Cu_3 on single-layer MoSe$_{2}$, lowest-energy isomer identified, without surface reaction by rev-vdW-DF2 (remark: the same calculation in r2SCAN+rVV10 missed its lab check) -> E$_{b}$/n relative to isolated adatoms (positive = attractive) 0.63 eV, binding energy of one atom to the rest of the adsorbed cluster, relative to an isolated adatom (positive if bound) 0.96 eV, ΔE per atom relative to bulk metal 1.72 eV, binding energy per atom relative to free atoms (positive = bound) 1.88 eV
1T-hafnium disulphide, Ta$_{i}$ defect, chemical potentials referenced to the elemental phases by HSE06 (remark: a lower state may be missing; not converged with the cell's size; a hybrid suits this metal reservoir poorly; not checked against measurements) -> E$_{form}$ at the VBM (q = +4) -3.95 eV
the second intermediate in the aqueous oxidation of the Si-Sn bond of Si(OH)3-SnH3 (a cluster model of SiGeSn) by H2O2, 3 further explicit waters, etchant at 1 mol/L, multistep oxidation; at this point: with the bond broken and a new group on the center by ωB97M-V/SMD//B3LYP-D4 -> IAO partial charge of the central Si 1.96 e, q$_{IAO}$(leaving Sn) -0.17 e
the coincidence interface of B20 CoSi(001) with Ti(0001), matched at 6:15 surface cells, rotated by 0°, Ti strained by 3.4% and -0.5% by PBEsol (remark: the same calculation in r2SCAN missed its lab check; an idealized interface; the partner is strained, as a thick film wouldn't be; the partner has distorted; the interface was relaxed in a higher electronic state; its electronic or magnetic state is unsure) -> work of adhesion per unit area 4.31 J/m²
H diffusion from a deeper to a shallower site at Co/Si-terminated CoSi(100), surface coverage of 10.3 H atoms per nm², 8 per supercell, most weakly adsorbed atom going from its most favorable site no deeper than 2.15 Å to its most favorable surface site, the rest left on the surface by rev-vdW-DF2 (remark: not checked against measurements; metastable, as a structure with two adatoms bonded lies lower; rough, as the saddle is mainly a motion of other atoms) -> ΔE$_{ZPE}$ (transition state minus initial state) -0.07 eV, kinetic prefactor (300 °C) 1.1e+13 s⁻¹
BHOC(CH$_{3}$)(CHC(CH$_{3}$)(O))* → BH* + acac* on Ru(10-15), acac: acetylacetonate by harmonic transition-state theory on rev-vdW-DF2 (remark: this method missed its lab check on barriers) -> 200 °C forward rate constant, log10(k/s⁻¹) 7.2, 300 °C forward rate constant, log10(k/s⁻¹) 8.3, 400 °C forward rate constant, log10(k/s⁻¹) 9.1, log₁₀(k_−1/s⁻¹), reverse step, per site with θ = 1 for each reacting adsorbate, T = 300 °C 6.4
N_O defect in a-In-Ga-Zn-O with a cation ratio of In:Ga:Zn = 2:1:2, O site originally coordinated by Zn (1.96 Å) and three In (2.10, 2.18, 2.33 Å), E$_{F}$ at the CBM, referenced to ½N$_{2}$ and ½O$_{2}$ by DD-PBE0 (remark: a learned potential made the glass; not checked against measurements, and a related check on crystals missed; one site in one model; may include the glass's own relaxation) -> ΔE$_{f}$ (charge -1) 3.89 eV
a-InGaZnO (In:Ga:Zn = 4:1:1), In atom (with a share of the trapped electrons; neighbours O at 2.23, 2.31, 2.33, 2.33 and 2.41 Å; nearest metal In at 2.94 Å; 1.62 Å from the defect) at an O vacancy (charge 0; the missing O was bonded to 2 In and 1 Ga; nearest metals In at 1.6 Å, In at 1.8 Å, Ga at 2.8 Å, In at 3.2 Å and In at 3.9 Å) by r2SCAN (remark: such values missed their lab check, which had only other elements; a learned potential made the glass; includes a lasting rearrangement of the glass; the sign means little, as η is near 1) -> ¹¹⁵In quadrupolar coupling constant C_Q 204 MHz, asymmetry parameter η of the electric field gradient tensor 0.93
corundum (aluminium oxide), v$_{O}$ defect, charge +1, spin 1/2, about C2 symmetry, nucleus: Al with 5 O at 1.79 to 1.96 Å, 2.94 Å from the atom with the most spin, mean of 2 alike by r2SCAN on HSE06 geometries (remark: the isotropic part lacks core polarization) -> ²⁷Al isotropic hyperfine coupling constant 30.2 MHz, ²⁷Al dipolar hyperfine coupling b (A$_{∥}$ = a$_{iso}$ + 2b) 5.68 MHz
bare Cu(111), band of the rock of CH2 bonded to C and S (mixed with the rock of CH3 bonded to C; one mode per cell) at the reacting site after the step EtSH → SEt* + H* (EtSH dissociates at a bond to H), 0.9 nm² cell by PBEsol (remark: such values missed their lab check in r2SCAN+rVV10; the product may have lower forms) -> harmonic wavenumber 720 1/cm
CH3OH adsorbed on Al-terminated RuAl(100) by rev-vdW-DF2 -> minimum adsorbate–surface O–Al distance 2.03 Å, carbon–hydrogen bond length in the adsorbate 1.10 Å, carbon–oxygen bond length in the adsorbate 1.45 Å, oxygen–hydrogen bond length in the adsorbate 0.99 Å
the gas-phase reaction cyclo[CH(CH3)CH2CH2CH2CH2CH2] → cyclo[C(CH3)CH2CH2CH2CH2CH2] + H by ωB97M(2)//PBE0-D3(BJ) (remark: not checked against measurements) -> ΔH$_{rxn}$ at 298 K 408.6 kJ mol⁻¹
gas-phase dissociation Co(NMe2) → Co + NMe2 by ωB97M-V//ωB97X-D3(BJ) (remark: not checked against measurements; a ground state's spin is unsure; spin-contaminated) -> bond dissociation energy D_0 2.42 eV
amorphous In-Ga oxide (In:Ga = 1:1), O atom (of a hydroxyl; neighbours Ga at 1.92 Å (which has 5 O), In at 2.21 Å (6 O), In at 2.52 Å (6 O); H at 0.969 Å; 0.97 Å from the defect) at interstitial H (charge +1; as a hydroxyl; nearest metals Ga at 2.4 Å, In at 2.6 Å, Ga at 2.9 Å, In at 3.0 Å and In at 3.2 Å), 1 eV broadening, energy scale calibrated to ZnO's measured peak by r2SCAN with half a core hole (remark: such values missed their lab check; a learned potential made the glass) -> oxygen K-edge XAS onset (0.25 Mb cross-section threshold) 534.33 eV, centroid energy of the O K-edge absorption spectrum between 528 and 548 eV 540.30 eV, X-ray absorption peak energy E$_{p}$ (O K edge, 1st of 3 peaks) 536.8 eV, O K-edge photoabsorption peak location (no. 2 of 3) 539.2 eV, O K-edge photoabsorption peak location (no. 3 of 3) 546.7 eV
underdense amorphous InGaZnO$_{4}$ of density 4.75 g/cm³, O atom (neighbours Ga at 1.82 Å (which has 3 O), Ga at 1.84 Å (4 O), In at 2.27 Å (5 O); 3.22 Å from the defect) at an O vacancy (charge +1; the missing O was bonded to 1 In, 2 Ga and 1 Zn; nearest metals Ga at 1.9 Å, Ga at 2.1 Å, In at 2.3 Å, Zn at 2.5 Å and Ga at 2.9 Å) by LAK on r2SCAN geometries (remark: a learned potential made the glass; this form is never the stable one in HSE06) -> s-orbital spin population in the atom's PAW sphere 0.007 electrons, α minus β p-electron population in the atom's PAW sphere 0.058 electrons
intermediate of the gas-phase ligand exchange Ni(CH2CHCH2)Cp + BH3 → NiHCp + BH2CH2CHCH2, spin singlet, original and newly formed bonds coexisting by PBE0-D3(BJ)//ωB97X-D3(BJ) (remark: not checked against measurements) -> 298 K enthalpy referenced to the isolated reactants -99.3 kJ mol⁻¹
am-SiO$_{2}$ with a surface OH concentration of 4.1 per nm², surface O atom (bonded to Si, and to Si of the adsorbate; 0.4 Å below the adsorbate-free surface's top heavy atom) beside the adsorbed product of the step O-SiHCl2* + H2O → O-SiHCl(OH)* + HCl (earlier: SiHCl3 binds at O-H and loses Cl as HCl), at a coverage of 0.69/nm² by HSE06 ΔSCF on r2SCAN+rVV10 geometries (remark: its lab check passed, but had no case like this; one small patch, and a learned potential made the glass; the surface is metastable, as it has a lower form; the product may have lower forms) -> E$_{B}$(O 1s) (adsorbate-free surface E$_{vac}$ = 0, calibrated to one experimental line) 538.27 eV, E$_{B}$(O 1s) − E$_{B}$(substrate O 1s) 0.10 eV
AlN (wurtzite), Mg content 4.17% and Ti content 4.17% of cation sites, 0 GPa, one Al$_{44}$Mg$_{2}$Ti$_{2}$N$_{48}$ quasirandom supercell, lowest of the unconstrained ferroelectric switching paths found, 48 formula units by r2SCAN+rVV10 (remark: not checked against measurements) -> ferroelectric switching energy barrier 88.2 meV per formula unit
gaseous AlCl2(dmae), name: dichloro(2-dimethylaminoethoxo)aluminium by binary-encounter-Bethe (BEB) theory on Hartree-Fock orbitals with an ωB97M-V threshold (remark: not checked against measurements) -> total EI cross section (10 eV) 0.00478 Å², total EI cross section (12 eV) 0.272 Å², total EI cross section (15 eV) 2.10 Å², total EI cross section (20 eV) 6.55 Å², total EI cross section (30 eV) 13.6 Å², total EI cross section (50 eV) 19.8 Å²
Si dangling bond (backed by two Si and one O) with added F near the interface of La-doped HfO2/SiO2 on Si(001), in the silicon layer, 0.4 Å away from interface 4 with SiO$_{2}$, bottom (001) face by r2SCAN (remark: one site in one model; shallow levels aren't counted; a lower structure may be missing) -> charge state of lowest formation energy over the whole Si band gap 0.00 e
CH$_{3}$NCH* → CH$_{3}$N* + CH* on the Si-terminated (10-11) surface of hexagonal MoSi$_{2}$ by optB88-vdW//rev-vdW-DF2 (remark: not checked against measurements) -> surface reaction energy ΔE, each adsorbate in its own cell -0.30 eV
SiMe4 adsorbed on Si(111), with one CH3 on each top Si atom, not dissociated, surface concentration 0.87E14 cm-2 by HSE06-D3//r2SCAN+rVV10 (remark: not checked against measurements) -> ΔE$_{ads}$ (negative means binding) -0.32 eV
intrinsic SF on (111) in random-alloy ZB CdTe$_{0.833}$Se$_{0.167}$, in the absence of segregation by r2SCAN -> dilation normal to the fault plane 0.014 Å
an O vacancy with added H and F near the interface of amorphous HfO2 on amorphous InGa3Zn2O8, 0.7 Å into the amorphous InGa3Zn2O8 from interface 1 by HISS (remark: one site in one model; the passivant doesn't stay bonded at the defect; not checked against measurements) -> binding energy (positive if bound) relative to a free H atom and a free F atom (charge 0 before and after) 7.07 eV, binding energy (positive if bound) relative to a free H atom and a free F atom (Fermi level at the CBM of amorphous InGa3Zn2O8) 7.07 eV